DFT results

ordered Sr₀.₅Ca₁.₅Ag₃Ga (R3m) was studied in r²SCAN (remark: without LO-TO splitting), where its highest Γ-point phonon frequency equals 186 cm^-1.

SiN₂ (Pa-3) (+2.4% biaxial strain in the (001) plane) was studied in r²SCAN (remark: without LO-TO splitting), where its highest Γ-point phonon frequency equals 986 cm^-1.

Within PBEsol, B₅PAsSb₃ (R3m) (-0.75% biaxial strain in the (10-10) plane) (remark: without LO-TO splitting) is found to have a highest Γ-point phonon frequency of 766 cm^-1.

Within PET-MAD-S 1.6 (machine-learned potential), ordered Al₀.₅Ga₀.₅NbO₄ (Cm) (remark: without LO-TO splitting) is found to have a highest Γ-point phonon frequency of 903 cm^-1.